First-principles data

We ran LDA on GeBi3SbTe7 (P3m1) (-1.2% (0001) biaxial strain) and found that its directional harmonic mean hole mass ⟨1/m_h*⟩⁻¹ is 0.144 m_0.

When Ge3Sn3N8 (R-3m) is calculated with rSCAN, the directional harmonic mean hole mass ⟨1/m_h*⟩⁻¹ is 0.706 m_0.

We ran r2SCAN on In2AlAs3 (Pm) and found that its directional harmonic mean hole mass ⟨1/m_h*⟩⁻¹ is 0.126 m_0.

We ran PBEsol on a nanosheet of Bi2InSbSe6 and found that its directional harmonic mean hole mass ⟨1/m_h*⟩⁻¹ is 0.820 m_0.